At the r2SCAN+rVV10 level, the reaction [C4H12NSi]* + Ru(PhEt)(Et-chd) → [C4H12NSi]Ru(PhEt)* + Et-chd (Ru(PhEt)(Et-chd) = (1-ethyl-1,4-cyclohexadiene)(ethylbenzene)ruthenium) at a full inhibitor layer of bis(dimethylamino)dimethylsilane (bound by SiMe2(NMe2)2 + H* → SiC4H12N* + C2H7N; 2.1 per nm²), less one molecule per cell, on a-SiO2 with a surface OH coverage of 4.1 per nm² (1.45 nm² cell) (remark: not checked against measurements; one patch of a glass that a learned potential made; the reference layer relaxed to a lower form; the slab has a lower form) shows a reaction energy (from the separated reactants to the separated products) of 1.49 eV. At the rev-vdW-DF2 level, Me-amd ligand loss from RhO(Me-amd)* to give RhO* and Me-amd* on the (111) surface of rhodium (Me-amd: N,N'-dimethylacetamidinate) (remark: this method puts whole depositions too far uphill) shows a reaction energy (each species adsorbed separately) of 0.50 eV. At the optB88-vdW//r2SCAN+rVV10 level, the reaction MoOCl4 → MoOCl3* + Cl* at a full inhibitor layer of butylphosphonic acid (bound by BuPO3H2 → PC4H10O3* + ½ H2; 5.4 per nm²), less one molecule per cell, on clean W(110) surface (1.48 nm² cell) (remark: not checked against measurements; a product has no bond to the surface, and might desorb; the inhibitors move aside, over an unknown barrier; the reference layer relaxed to a lower form) shows a reaction energy (from the separated reactants to the adsorbed products) of -2.61 eV. At the optB88-vdW//rev-vdW-DF2 level, the bond scission of adsorbed AlCl2 that gives AlCl* and Cl* on molybdenum (110) (remark: this method puts whole depositions too far uphill) shows a reaction energy (each species adsorbed separately) of -0.64 eV. At the optB88-vdW//r2SCAN+rVV10 level, the reaction Ru(tmm)(CO)3 → Ru(tmm)(CO)2* + CO* (Ru(tmm)(CO)3 = tricarbonyl(trimethylenemethane)ruthenium) at a full inhibitor layer of aniline (bound by aniline → C6H6N* + H*; 2.7 per nm²), less one molecule per cell, on NiSi(010) without adsorbates, in the Pnma convention that takes b as the shortest axis (1.13 nm² cell) (remark: not checked against measurements; other bonds change too; the slab has a lower form) shows a reaction energy (from the separated reactants to the adsorbed products) of -1.25 eV. At the optB88-vdW//rev-vdW-DF2 level, cyclo[C(CHCH2)CHCHCHCHCH]* + O* → cyclo[C(CHCH)CHCHCHCHCH]* + OH* on Ru(10-15) (remark: not checked against measurements) shows a reaction energy (each species adsorbed separately) of 0.37 eV. According to optB88-vdW//rev-vdW-DF2, the reaction CH3CH2CH2CH2* → CH3CH2CH2CH* + H* on Al-terminated RuAl(100) (remark: not checked against measurements) has a reaction energy (each species adsorbed separately) of 0.75 eV. At the RPBE//r2SCAN+rVV10 level, the etch step (*Si)GeH(OH)2 → *Si(OH) + GeH(OH)(g) (GeH(OH) leaving) on Si(111):H (1 H per top Si) (1.15 nm² cell) (remark: r2SCAN+rVV10 missed its lab check on desorption) shows a reaction energy (to the separated products) of 0.50 eV.